HSE06 hybrid DFT run on GaBN2 in R3m finished: calculated energy gap = 4.1 eV
DFT (PBEsol) run on HfNb2Si2C5 in P3m1 finished: E_form = 0.1 eV/atom